First-principles data

Pu2ZnGa3 (R-3m) was studied in TM, where its density of states within about 0.4 eV of the Fermi energy equals 1.333 states/eV per atom, its near-E_F spin polarization equals 69.60 % and its max. atomic spin moment m_s equals 5.196 Bohr magnetons.

Si substituting for Ge (next to 3 Pd) in La2PdCuGe2 (P-6m2) (5.56% Si) was studied in PBEsol (remark: doubtful), where its density of states within about 0.4 eV of the Fermi energy equals 0.670 states/eV per atom.

Within r2SCAN, Cl substituting for Se (site 1 of 2) in MgScSe2 (R3m) (1 in 14) is found to have a substitution energy of 0.5 eV.

Within HSE06, Ti2NAs (P63/mmc) is found to have a density of states within about 0.4 eV of the Fermi energy of 0.266 states/eV per atom.

Within N12, an AuCuNi3Sn2(010) slab (Cm) (9.8 Å film) (remark: doubtful: it includes the strain energy of another functional's geometry) is found to have a surface formation energy of 1.2 J/m2.

Within SevenNet-l3i5 (machine-learned potential), HfZrC (P3m1) is found to have a volume per atom of 17 Å^3/atom.

Within HSEsol, a Ti3W2Zn(110) slab (P4/mmm) (6.7 Å film) is found to have a work function of 4.7 eV.

Within vdW-DF, a Zr2PbC MAX phase(11-20) slab (5.1 Å film) is found to have a work function of 2.9 eV.